Simulation summary

According to r²SCAN, GaCo5 in C2/m, No. 12 has a net magnetization of 1.4 μB/atom.

At the r2SCAN+U+rVV10 level, NaCu(SO4)F in C2/c shows a net magnetization of 0.0 μB/atom.

At the HSE06+D3 level, ZnLi2GeTe4 in I-4, No. 82 shows a net magnetization of 0.0 μB/atom.

According to r2SCAN+U, MgFeVMo3O14 in P1 has a net magnetization of 0.0 μB/atom.